Calculated properties

reaction Ru(dmpd)2* + O* → Ru(dmpd)* + CH3C(CH2)CHC(CH3)CH2O* on Ru(10-11), dmpd: 2,4-dimethylpentadienyl by harmonic transition-state theory on RPBE//rev-vdW-DF2 (remark: the path may rise further; a lower path, on which other bonds change too, may exist; only an estimate, as no saddle converged) → base-10 logarithm of the per-site forward rate constant in s⁻¹ at 200 °C and unit coverages 4.3, base-10 logarithm of the per-site forward rate constant in s⁻¹ at 300 °C and unit coverages 5.8, base-10 logarithm of the per-site forward rate constant in s⁻¹ at 400 °C and unit coverages 6.8, log10 of the reverse rate constant in s⁻¹ at 300 °C, per site at unit coverages -9.4
reaction of the Cl⁻ anion with WO2(OH)–OWO2OH (model compound for WO3) that cleaves the W–O linkage in water, 3 further explicit waters, etchant at 1 mol/L, a path on which the metal first binds the new group by ωB97M-V/C-PCM//B3LYP-D4 (remark: this method missed its lab check; no saddle was found, so a constrained structure stands in for it; includes the metal's uptake of water; the metal may hold too few waters; forms with a further bridge, which can be much lower, were left out) → relative free energy of TS2 at 25 °C (W-O cleavage, separated reactants taken as zero) -47.9 kJ mol⁻¹
ZrSiO4 (I41/amd), P on Si's site next to Y on Zr's site, charge +1, spin 1/2, about Cs symmetry, nucleus: Y with 8 O at 2.20 to 2.50 Å, part of the defect, 2.5 Å from the atom with the most spin by HSE → spin density integrated over the atom's Voronoi cell -0.005 electrons, net s-electron spin within the atom's projector augmented-wave sphere -0.001 electrons, atomic p spin population ρp (PAW sphere) -0.002 electrons, d-orbital spin population in the atom's PAW sphere -0.006 electrons
interstitial O near the interfaces of the Si(001)/SiO2/Hf0.5Zr0.5O2 stack, 0.1 Å into the Si from interface 4, the lower (001) face of Si against SiO2, bonded to 2 Si at charge 0, bonded to 2 Si at charge -2, Fermi level at the VBM of Si, against O2 molecules by r²SCAN (remark: one site in one model; the defect moves or rebonds away from this site; not converged with the cell's size; not checked against measurements) → ΔHf (q = -1) -2.57 eV
one adsorbed Mo atom on a (111)-oriented Pt substrate compressed by 3% along both in-plane directions by RPBE (remark: not checked against measurements; functionals disagree on its spin) → ΔE_hop, easy direction 0.133 eV
amorphous solid Ti45Al30N25, melt-quenched by GGA-PBEsol (remark: a learned potential made the glass) → dens. 4.08 g/cm3
gas-phase ligand exchange Ir(acac)3 + BH3 → IrH(acac)2 + BH2OC(CH3)(CHC(CH3)(O)), acac: acetylacetonate by r2SCAN-D4//ωB97X-D3(BJ) (remark: not checked against measurements) → H(TS) − ΣH(isolated starting reactants) at 298 K for step 2 of 2 on the singlet path -39.5 kJ mol⁻¹
GaAs (gallium arsenide), defect pair of boron at the gallium position and tin at the gallium position, charge +1, atom: B with 4 As at 2.16 to 2.17 Å, part of the defect by r2SCAN ΔSCF (remark: such values missed their lab check, which had only other elements; one k-point can split like atoms by about 0.3 eV) → B 1s core-level binding energy shift relative to substitutional B on the Ga site in charge state 0 0.26 eV, initial-state B 1s binding-energy shift with respect to the B_Ga defect with charge 0 0.26 eV, final-state component of the B 1s CLS (vs. B_Ga with q = 0) 0.00 eV
wurtzite GaN (P63mc), W on Ga's site, charge +1, 2 unpaired electrons, no free-carrier scattering, 1e20 defects/cm³ by PBEsol (partly with r2SCAN force constants) + T-matrix and Boltzmann transport (remark: the same calculation in r2SCAN missed its lab check on dopants that give free carriers; leaves out scattering by the defect's spin or reorientation; from a small supercell, whose images affect the defect strongly) → ⟨τph-def⁻¹⟩ at 1 THz (mass difference only) 0.15 ns⁻¹, ⟨τph-def⁻¹⟩ at 1.5 THz (mass difference only) 0.95 ns⁻¹, ⟨τph-def⁻¹⟩ at 2 THz (mass difference only) 4.4 ns⁻¹, ⟨τph-def⁻¹⟩ at 3 THz (mass difference only) 88 ns⁻¹, ⟨τph-def⁻¹⟩ at 4 THz (mass difference only) 64 ns⁻¹, ⟨τph-def⁻¹⟩ at 6 THz (mass difference only) 31 ns⁻¹
splitting of the silicon model compound Si(OH)3-SiH2SiH3 at the Si-Si bond by HF in water, 3 further explicit waters, etchant at 1 mol/L, associative path by LC-ωPBE-D3(BJ)/SMD//B3LYP-D4 (remark: this method missed its lab check) → G_rel of the reactant complex (RC) at 25 °C, with the infinitely separated reactants set to zero 19.3 kJ mol⁻¹, ΔG_TS1 relative to the sum of the isolated reactants (Si–F bond making, T = 25 °C) 53.3 kJ mol⁻¹, free energy of intermediate 1 (adduct) at 25 °C with respect to the separated reactants 38.6 kJ mol⁻¹, relative Gibbs energy of TS2 (Si-Si cleavage, 25 °C, separated reactants = 0) 84.9 kJ mol⁻¹, Gibbs free energy of the second intermediate (bond cleaved, new group on the central atom) relative to the separated reactants at 25 °C 66.8 kJ mol⁻¹, ΔG‡ of TS3 (step with 2 H transfers) with respect to the separated reactants at 25 °C 65.3 kJ mol⁻¹
elementary step CH3C(CH2)N* → CH3CN* + CH2* over the Si termination of CoSi2(111) covered by an additional 16.1 Si atoms per nm², 1.12 nm² cell by harmonic transition-state theory on r2SCAN+rVV10//rev-vdW-DF2 (remark: the same calculation in rev-vdW-DF2 missed its lab check on clean surfaces' barriers) → log10 of the forward rate coefficient in s⁻¹ at 200 °C -7.7, log10 of the forward rate coefficient in s⁻¹ at 300 °C -4.1, log10 of the forward rate coefficient in s⁻¹ at 400 °C -1.5, log10 of the reverse rate constant in s⁻¹ at 300 °C, per site at unit coverages 7.6
a-In-Zn-O (cation ratio In:Zn = 1:5), O atom (bonded to 1 In and 3 Zn; 3.59 Å from the defect) at an O vacancy holding one H (charge +1; as H on metal; the missing O was bonded to 4 Zn; nearest metals Zn at 1.9 Å, Zn at 2.0 Å, Zn at 2.1 Å, Zn at 3.1 Å and Zn at 3.1 Å) by r²SCAN (remark: such values missed their lab check; a learned potential made the glass; the sign means little, as η is near 1) → oxygen-17 quadrupolar coupling C_Q -2.01 MHz, EFG asymmetry parameter η 0.93
RhF6(a) → RhF5(a) + F(a) on the Rh(111) surface with a preadsorbed hydrogen density of 9.9 atoms/nm², 1.01 nm² cell by harmonic transition-state theory on RPBE//rev-vdW-DF2 (remark: may be too fast, as any rise to the separated fragments isn't counted) → log10 of the forward rate coefficient in s⁻¹ at 200 °C 5.7, log10 of the forward rate coefficient in s⁻¹ at 300 °C 7.0, log10 of the forward rate coefficient in s⁻¹ at 400 °C 7.9
reaction NiCp(NO)(g) + 4 N2O(g) → Ni(s) + 5 CO(g) + 5/2 H2(g) + 9/2 N2(g) by rev-vdW-DF2 (remark: this method missed its lab check, putting depositions too far uphill) → E_elec(products) − E_elec(reactants) -5.40 eV, reaction free energy at 200 °C with each gas at 1 bar -11.31 eV, reaction free energy at 300 °C with each gas at 1 bar -12.35 eV, reaction free energy at 400 °C with each gas at 1 bar -13.40 eV
gaseous MoMeCl4, name: tetrachloro(methyl)molybdenum by G0W0@ωB97X-D3(BJ)//ωB97X-D3(BJ) (remark: not checked against measurements) → BE of occupied level 7 (levels counted from the highest, degeneracies grouped) 12.4 eV, BE of occupied level 8 (levels counted from the highest, degeneracies grouped) 13.1 eV, BE of occupied level 9 (levels counted from the highest, degeneracies grouped) 13.3 eV, BE of occupied level 10 (levels counted from the highest, degeneracies grouped) 13.8 eV, BE of occupied level 11 (levels counted from the highest, degeneracies grouped) 13.8 eV, BE of occupied level 12 (levels counted from the highest, degeneracies grouped) 14.1 eV
Nb at the coincidence interface of Mo(110) with Ti(0001), one solute atom per 1.05 nm², matched at 15:14 surface cells, rotated by 0.4°, Ti strained by 1.4% and -0.6% by RPBE (remark: not checked against measurements; an idealized interface, with no sites tried inside the Ti; the partner has distorted; may depend strongly on the coverage) → lowest segregation energy, referenced to a substitutional site in bulk Mo (negative values favour segregation) 0.12 eV
B_i in amorphous Ti35Al15N50, relaxed from the largest voids, mean over sites by RPBE on r2SCAN geometries (remark: not checked against measurements; a learned potential made the glass; the glass settled further at some sites) → solution energy relative to bulk B 0.63 eV
interstitial O near the interface of HfO2 on Si(001), 6.5 Å into the amorphous HfO2 from interface 1, the upper (001) face of Si against HfO2, bonded to 3 Hf + 1 O at charge 0, bonded to 3 Hf at charge -2 by r²SCAN (remark: one site in one model; shallow levels aren't counted; includes a wider rearrangement of the stack; its depth differs with its charge) → stable charge state throughout the Si band gap -2 e
clean rutile SnO2 (110) surface, ordered monolayer of the phosphonic acid C10H6F17O3P (R-PO(OH)2 → RPO3H* + H*, R = 1H,1H,2H,2H-perfluorodecyl, H* on a surface anion), 3.11 molecules per nm², 2 per cell by rev-vdW-DF2 (remark: not checked against measurements; sensitive to the slab's thickness; a proton has passed between the heads, so the equation gives their average form) → ΔE_rxn per molecule (vs uncoated surface + gas, negative if favourable) -3.78 eV, monolayer formation energy per unit area from the uncoated surface and the gas (negative if favourable) -11.8 eV/nm²
NbC (niobium carbide) (Fm-3m, #225), vacancy-assisted yttrium migration, on Nb's site, paired with a vacancy of Nb by PBEsol on r2SCAN geometries (remark: the same calculation in r2SCAN missed its lab check; the ideal crystal is unstable in this method) → Q at fixed vacancy concentration 5.24 eV
reaction Ni(CH2CHCH2)(Cp)* → Ni(Cp)* + CH2CHCH2* on Al/Ni-terminated NiAl(110) precovered with 22.4 Ni per nm², 0.94 nm² cell by harmonic transition-state theory on r2SCAN+rVV10//rev-vdW-DF2 (remark: the same calculation in rev-vdW-DF2 missed its lab check on clean surfaces' barriers; the surface itself rearranges; may include the slab's own magnetism; the program warned about an electronic state; an adsorbate's ring lies on the surface, and has nearly left its metal; an adsorbed state may be short-lived; the layer rearranges into a higher form than its reference, and a lower one may exist; only an estimate, as no saddle converged; may be too fast, as any rise to the separated fragments isn't counted) → log10 of the forward rate coefficient in s⁻¹ at 200 °C 12.0, log10 of the forward rate coefficient in s⁻¹ at 300 °C 12.2, log10 of the forward rate coefficient in s⁻¹ at 400 °C 12.3
water-induced Si–O bond scission in aqueous Si(OSiH3)F2-OSiH3 (a molecular model of SiO2), 1 further explicit water, in pure water, associative path by LC-ωPBE-D3(BJ)/SMD//B3LYP-D4 (remark: this method missed its lab check) → Gibbs free energy change from the separated reactants to the product complex at 25 °C 27.3 kJ mol⁻¹
amorphous-phase GeSe, one H2O molecule, at one cell's bottleneck, centred 2.62 Å from the nearest atom of the undisturbed glass, closest contact H to Se 2.33 Å by rev-vdW-DF2 on r2SCAN+rVV10 geometries (remark: not checked against measurements; a learned potential made the glass) → permeation barrier (highest point on the lowest-barrier path through the glass, relative to the free gas) 0.09 eV, overall diffusion barrier along the optimal minimum-energy path (MEP) through the glass, referenced to the lowest-energy site 0.69 eV
the reactant complex of the gas-phase protolysis RhCl(CO)2 + PH3 → Rh(PH2)(CO)2 + HCl, singlet by PW6B95-D3(BJ)//ωB97X-D3(BJ) (remark: not checked against measurements) → relative enthalpy at 298 K (vs. separated reactants) -139.2 kJ mol⁻¹
ZnTe (F-43m), P on Te's site next to a vacancy of Te, charge +1, Cs symmetry, atom: the defect's P, with 4 Zn as neighbours by r²SCAN → on-site IFC along the stiffest principal axis (rest of the lattice fixed) 13.2 eV/Å², self-force constant along the middle principal axis with the rest of the lattice frozen 11.6 eV/Å², on-site IFC (softest axis, other atoms fixed) 8.98 eV/Å²
Ru at a Σ = 5 (001) twist boundary in fcc Ir, most stable site, one solute atom per 0.74 nm² by r²SCAN → closest Ru-Ir separation at the solute atom 2.63 angstrom, Bader charge of solute Ru 0.40 e, site volume of the Ru solute from Voronoi tessellation 14.0 Å^3
decomposition of surface-bound MoO2I2 to surface-bound MoOI2 and O on Mo(321) with 7.2 coadsorbed CO per nm², 1.11 nm² cell by harmonic transition-state theory on RPBE//rev-vdW-DF2 (remark: the layer rearranges into a higher form than its reference, and a lower one may exist; it may split as it lands; the saddle has no imaginary mode on a rigid slab; the surface itself rearranges; may be too fast, as any rise to the separated fragments isn't counted) → log10 of the forward rate coefficient in s⁻¹ at 200 °C 8.7, log10 of the forward rate coefficient in s⁻¹ at 300 °C 9.4, log10 of the forward rate coefficient in s⁻¹ at 400 °C 9.9
α-cristobalite SiO2(101) with 4.9 single silanols per nm², etch step (*O)SiF3 + HF(g) + H2O(g) → *OH + H2O(g) + SiF4(g) (HF breaking the last Si-O back bond, with H2O as the proton's relay), 1.63 nm² cell by HSE06-D3(BJ)//r2SCAN+rVV10 (remark: the saddle covers only a later part of the step; the saddle covers only part of the step) → computed gap between the highest occupied and lowest unoccupied levels of the thin slab at the TS, including surface states 7.76 eV
SiH2I2* scission to SiHI2* + H* over Ni-terminated δ-phase Ni2Si (100) (lattice axes b < a < c) carrying 2.9 preadsorbed PF3 per nm², 1.05 nm² cell by harmonic transition-state theory on r2SCAN+rVV10//rev-vdW-DF2 (remark: the same calculation in rev-vdW-DF2 missed its lab check on clean surfaces' barriers; the layer rearranges into a higher form than its reference, and a lower one may exist; a pose with a barely broken bond is lower; an adsorbate has partly split; an adsorbed state may be short-lived; it may split as it lands) → log10 of the forward rate coefficient in s⁻¹ at 200 °C 13.0, log10 of the forward rate coefficient in s⁻¹ at 300 °C 13.1, log10 of the forward rate coefficient in s⁻¹ at 400 °C 13.1
monoclinic hafnium oxide, defect pair of tungsten at the hafnium position and the oxygen vacancy, charge -1, spin 3/2, on the O site with 3 Hf at a mean 2.08 Å, about C1 symmetry, nucleus: Hf with 6 O at 2.04 to 2.25 Å, 2.95 Å from the atom with the most spin by r2SCAN on HSE06 geometries → spin density integrated over the atom's Voronoi cell 0.059 electrons
a-Ga-Zn-O (cation ratio Ga:Zn = 2:1), O atom (bonded to 3 Ga at 1.87 to 1.94 Å), defect-free, quenched sample 6 by r²SCAN (remark: such values missed their lab check; a learned potential made the glass) → oxygen-17 quadrupolar coupling C_Q 6.22 MHz, EFG asymmetry parameter η 0.24
GaSb (F-43m) with Se replacing 3.12% of the Sb atoms (5.5×10²⁰ cm⁻³), periodic array of neutral dopants, at the undoped r2SCAN+rVV10 lattice, no spin-orbit coupling by LAK on r2SCAN geometries (remark: the same calculation in HSE06 missed its lab check; the mass is rough, as the band is strongly mixed; the sampled k-points may miss some valleys) → m*_opt (electrons) 0.203 m_e, bare plasma frequency ωp 1.93 eV